With r2SCAN, we obtain for InIrO4 [P2/c] a largest atomic moment of 0.70 μB, a magnetisation of 0.00 T, a size of the spin polarisation at Fermi level of 0.00 % and a lead of parallel spins over the best other order of -17 meV per magnetic atom.